DFT results

Ni3Al5 in C2/m, neutral Al vacancy (next to 6 Al and 6 Ni), 32-atom cell / PBEsol / N(E) within ~0.4 eV of E$_F$: 0.421 states/eV per atom
Cu$_3$AsSe$_4$ in I-42m, Mn$_\text{Cu}$ (site 1 of 2), on 1 of 12 sublattice sites / LAK / N(E) within ~0.4 eV of E$_F$: 0.350 states/eV per atom / spin polarisation in the vicinity of the Fermi level: -3.89 % / net μ$_{spin}$ per cell: 3.881 μB / largest atomic spin magnetic moment: 4.037 μB